First-principles data

Q: What does r2SCAN+U give for VHfSc2O6 in R3, #146?
A: The formation energy is -3.52 eV per atom.

Task: estimate the r2SCAN+rVV10 result for Pb7SeBr12 in R-3.
Answer: formation energy -0.96 eV per atom

Task: estimate the DFT-r2SCAN result for Na2Sc2TiS6 in C2/m.
Answer: formation energy -1.86 eV per atom

Task: estimate the r2SCAN+U result for ReURbO6 in Imm2, #44.
Answer: formation energy -2.55 eV per atom

Q: What does DFT-r2SCAN give for Ti6Co2Pt in Immm?
A: The formation energy is -0.37 eV per atom.

Task: estimate the r2SCAN+rVV10 result for MnBi3Se6 in P21/m, #11.
Answer: formation energy -0.46 eV per atom

Task: estimate the DFT-r2SCAN result for ScCrAs2 in R-3m.
Answer: formation energy -0.94 eV per atom

Q: What does r2SCAN+rVV10 give for Pt2Ba6IBr3 in C2/m, #12?
A: The formation energy is -1.55 eV per atom.